rev-vdW-DF2 predicts that Co2Fe3 (space group C2/m) has a mean density of states in a window of roughly ±0.2 eV centred on EF of 0.865 states/eV per atom, a spin polarization near the Fermi level of -54.97 % and a largest atomic spin magnetic moment of 2.510 μB.

HSE12s gives Cu2Zn4AlSi (copper zinc aluminum silicide) (space group No. 187) a mean density of states in a window of roughly ±0.2 eV centred on EF of 0.243 states/eV per atom.